[DFT-PBEsol] TiF3 (Pm-3m), Ru substituting for Ti, 1 in 8: substitution energy = 6.9 eV
[DFT-PBEsol] Mg2Pt9Ag (P4/mmm), Au substituting for Mg, 1 in 8: substitution energy = 2.5 eV
[DFT-PBEsol] strontium copper gallium germanide (Sr2Cu3Ga4Ge) (P-4m2, No. 115), In-on-Ge substitution, substitution level 1/4: substitution energy = 0.2 eV
[r²SCAN+SOC] cupric oxide (CuO) (P42/mmc, No. 131), Bi-on-Cu substitution, substitution level 1/16: substitution energy = 0.9 eV